With r2SCAN+rVV10, we obtain for PtTe2 (platinum telluride) (No. 164) a ħω_p (largest principal component) of 4.14 eV and an average basal-plane plasma frequency ω_pl of 4.14 eV.

With r2SCAN+rVV10, we obtain for Ba2CaCu2AuO7 (No. 47) a ħω_p (largest principal component) of 3.47 eV and a ħω_p,max − ħω_p,min of 2.32 eV.

Calculations on LiLaGe2 (lithium lanthanum germanide) (No. 62) with r2SCAN+rVV10 yield a ħω_p (largest principal component) of 2.67 eV and a ħω_p,max − ħω_p,min of 1.07 eV.

With r2SCAN+rVV10, we obtain for MoTe (molybdenum telluride) (No. 176) a ħω_p (largest principal component) of 0.82 eV and a ħω_p,max − ħω_p,min of 0.03 eV.

Calculations on NbMo2NiB3 (Cmcm) with r2SCAN+rVV10 yield a ħω_p (largest principal component) of 2.43 eV and an anisotropy ratio of the plasma frequency (max/min) of 1.14.

Calculations on Y2IrGe2 (yttrium iridium germanide) (No. 12) with r2SCAN+rVV10 yield a ħω_p (largest principal component) of 3.58 eV and a ħω_p,max − ħω_p,min of 1.20 eV.

Calculations on TiW2NiB3 (titanium tungsten nickel boride) (No. 63) with r2SCAN+rVV10 yield a ħω_p (largest principal component) of 3.91 eV and an anisotropy ratio of the plasma frequency (max/min) of 1.08.

Calculations on monoclinic NbTe2 (No. 12) with r2SCAN+rVV10 yield a ħω_p (largest principal component) of 3.02 eV and a ħω_p,max − ħω_p,min of 1.83 eV.

With r2SCAN+rVV10, we obtain for LaAuBi2 (P4/nmm) a ħω_p (largest principal component) of 5.09 eV and an intermediate plasma frequency ω_p normalized to the smallest ω_p of 1.9.

Calculations on the K-Ba-Au compound KBaAu4 (No. 191) with r2SCAN+rVV10 yield a ħω_p (largest principal component) of 4.79 eV and a ħω_p,max − ħω_p,min of 1.98 eV.

Calculations on 1H-CaAlSi with r2SCAN+rVV10 yield a ħω_p (largest principal component) of 4.72 eV and a ħω_p,max − ħω_p,min of 1.18 eV.

Calculations on the Th-Pd compound ThPd2 (No. 139) with r2SCAN+rVV10 yield a ħω_p (largest principal component) of 5.23 eV and a ħω_p,max − ħω_p,min of 1.98 eV.

Calculations on Y3Si3Cl2 (No. 12) with r2SCAN+rVV10 yield a ħω_p (largest principal component) of 2.93 eV and an intermediate plasma frequency ω_p normalized to the smallest ω_p of 2.1.

Calculations on NaSn2As2 (sodium tin arsenide) (No. 166) with r2SCAN+rVV10 yield a ħω_p (largest principal component) of 3.06 eV and an average basal-plane plasma frequency ω_pl of 3.06 eV.

With r2SCAN+rVV10, we obtain for Sr2PtGaGe2 (Fmmm) a ħω_p (largest principal component) of 4.20 eV and a ħω_p,max − ħω_p,min of 1.79 eV.

With r2SCAN+rVV10, we obtain for Zr5Te4 (zirconium telluride) (No. 87) a ħω_p (largest principal component) of 2.54 eV and a ħω_p,max − ħω_p,min of 0.12 eV.

Calculations on KAg4As2 (R-3m) with r2SCAN+rVV10 yield a ħω_p (largest principal component) of 4.44 eV and a ħω_p,max − ħω_p,min of 3.84 eV.

Calculations on fluorite-type LaH2 (No. 225) with r2SCAN+rVV10 yield a ħω_p (largest principal component) of 4.01 eV and a ħω_p,max − ħω_p,min of 0.00 eV.

With r2SCAN+rVV10, we obtain for Pt2SbTe2 (No. 160) a ħω_p (largest principal component) of 3.51 eV and an average basal-plane plasma frequency ω_pl of 3.51 eV.

Calculations on Nb2B3Cl (No. 63) with r2SCAN+rVV10 yield a ħω_p (largest principal component) of 5.21 eV and a ħω_p,max − ħω_p,min of 4.77 eV.

With r2SCAN+rVV10, we obtain for NbPS (Immm) a ħω_p (largest principal component) of 3.12 eV and a ħω_p,max − ħω_p,min of 1.41 eV.

With r2SCAN+rVV10, we obtain for NaAl5Ge (sodium aluminum germanide) (No. 38) a ħω_p (largest principal component) of 6.95 eV and a ħω_p,max − ħω_p,min of 3.78 eV.

With r2SCAN+rVV10, we obtain for Zr2P3S (P4/nmm) a ħω_p (largest principal component) of 4.92 eV and a ħω_p,max − ħω_p,min of 4.16 eV.

With r2SCAN+rVV10, we obtain for Nb2CP MAX phase a ħω_p (largest principal component) of 5.63 eV and a ħω_p,max − ħω_p,min of 0.65 eV.